{"formula": "La2NiIr3Ga4", "sg": "P-4m2", "xc": "r²SCAN", "ε_2^inter(3 eV)": 14, "ε_2^inter(5 eV)": 7.2}
{"formula": "BaCdOSe", "sg": "#186", "xc": "r2SCAN+rVV10", "cell volume per atom [Å3/atom]": 25.0}
{"formula": "NdCuGa3", "sg": "#107", "xc": "r²SCAN", "N_5d(E_F) of Nd in states/(eV·Nd atom)": 0.51, "N_3d(E_F) of Cu in states/(eV·Cu atom)": 0.071, "N_4s(E_F) of Ga in states/(eV·Ga atom)": 0.030, "N_4p(E_F) of Ga in states/(eV·Ga atom)": 0.19}
{"formula": "Ru3RhGa4", "sg": "#47", "xc": "r²SCAN", "wavelength of the reflectance dip [nm]": 660, "dip reflectance [%]": 32}